Simulation summary

Ge4Se3S (No. 31) by HSE06 → volume 22.8 Å³ per atom
galena (lead sulfide) by HSE06 → calculated band gap 0.80 eV [measured: band gap = 0.41 eV (bulk)]
AcSb (100) (No. 225) by r²SCAN → work function 3.74 eV
Mn2ScO5 (No. 63), neutral missing O atom, oxygen chemical potential at its upper limit by r²SCAN → formation energy 2.91 eV
silver tellurate (No. 15) by HSE06 → calculated least direct gap 1.25 eV
sodium lanthanum titanate (No. 146) by G0W0 with spin-orbit coupling → calculated band gap 4.07 eV
Ti4WIr3 (P4/mmm) by r²SCAN → formation energy -0.72 eV per atom
fergusonite lanthanum niobate (No. 15) by r²SCAN, of the electrons alone, at long wavelengths → birefringence 0.096, refractive index 2.104 [measured: refractive index = 2.2 (at 589 nm, greatest principal value)]
Rb3BAs2 (C2/c) by r²SCAN → density 3.31 g/cm³, energy above competing phases -57 meV/atom, cohesive energy 2.87 eV/atom [measured: density = 3.334 g/cm³ (monoclinic, single crystal, X-ray density)]
CdZn4O5 (I-4m2), neutral O vacancy, O-rich by r²SCAN → formation energy 3.02 eV
InB31N32 (No. 44) by HSE06+D3 → calculated band gap 5.50 eV
Ti4MoIr3 (001) (No. 139) by r²SCAN → work function 4.08 eV
La5Pb3 (No. 193) by r²SCAN → largest atomic moment 0.36 μB, magnetisation 0.12 T, size of the spin polarisation at Fermi level 71 %, lead of parallel spins over the best other order 16 meV per magnetic atom
TcPt2 (Immm) by r²SCAN → bulk modulus 287 GPa
Zr3ZnN (No. 63) by GGA-PBEsol → formation energy -1.00 eV per atom
HgPb4 (No. 166) by r²SCAN+rVV10 → elongation of the equilibrium shape 1, flatness of the equilibrium shape 1.041, mean surface energy of the equilibrium shape 0.46 J/m², formation energy of a 5 nm particle 0.117 eV per atom, sphericity of the equilibrium shape 0.94